Calculated properties

| crystal | space group | method | remark | result |
|---|---|---|---|---|
| RbBSe3 | P21/c | r2SCAN+rVV10 | - | stiffness matrix element C44 9.8 GPa; stiffness matrix element C55 9.2 GPa; stiffness matrix element C66 13.0 GPa; stiffness matrix element C15 0.3 GPa; stiffness matrix element C25 1.5 GPa; stiffness matrix element C35 -12.5 GPa |
| CaIn2Te4 | Cccm | r2SCAN+rVV10 | - | stiffness matrix element C44 4.3 GPa; stiffness matrix element C55 15.6 GPa; stiffness matrix element C66 18.3 GPa |
| Li2MgBr4 | Cmmm | r2SCAN meta-GGA | - | stiffness matrix element C44 16.3 GPa; stiffness matrix element C55 10.5 GPa; stiffness matrix element C66 15.6 GPa |
| YZn9In2 | R-3m | r2SCAN meta-GGA | elastically unstable | stiffness matrix element C11 82.6 GPa; stiffness matrix element C12 97.1 GPa; stiffness matrix element C13 45.8 GPa; stiffness matrix element C33 154 GPa; stiffness matrix element C44 16.7 GPa; stiffness matrix element C14 27.3 GPa |
| DyRu2Zn20 | Fd-3m | r2SCAN meta-GGA | - | stiffness matrix element C11 181 GPa; stiffness matrix element C12 69.7 GPa; stiffness matrix element C44 65.3 GPa |
| Y2Co2Zn3 | C2/m | r2SCAN meta-GGA | - | stiffness matrix element C44 52.4 GPa; stiffness matrix element C55 44.1 GPa; stiffness matrix element C66 31.4 GPa; stiffness matrix element C15 -7.7 GPa; stiffness matrix element C25 13.7 GPa; stiffness matrix element C35 -7.1 GPa |
| RbSb(SO4)F2 | Pna21 | r2SCAN meta-GGA | - | stiffness matrix element C44 15.3 GPa; stiffness matrix element C55 8.9 GPa; stiffness matrix element C66 7.6 GPa |
| BaIr8P4 | I4/m | r2SCAN meta-GGA | - | stiffness matrix element C11 341 GPa; stiffness matrix element C12 176 GPa; stiffness matrix element C13 174 GPa; stiffness matrix element C33 288 GPa; stiffness matrix element C44 110 GPa; stiffness matrix element C66 85.8 GPa |
| Sc6P2N | P21/c | r2SCAN meta-GGA | - | stiffness matrix element C44 90.5 GPa; stiffness matrix element C55 60.0 GPa; stiffness matrix element C66 67.1 GPa; stiffness matrix element C15 -9.3 GPa; stiffness matrix element C25 3.4 GPa; stiffness matrix element C35 -12.2 GPa |
| Rb2Au3Tl | Pmma | r2SCAN meta-GGA | - | stiffness matrix element C11 53.1 GPa; stiffness matrix element C12 17.9 GPa; stiffness matrix element C13 24.3 GPa; stiffness matrix element C22 49.0 GPa; stiffness matrix element C23 27.4 GPa; stiffness matrix element C33 44.0 GPa |
| Tl2Ta2(HP5O16)(PO4)2 | P21/m | r2SCAN meta-GGA | - | stiffness matrix element C46 0.3 GPa |
| Na10EuSn12 | I-43m | r2SCAN meta-GGA | - | stiffness matrix element C11 34.6 GPa; stiffness matrix element C12 17.9 GPa; stiffness matrix element C44 16.2 GPa |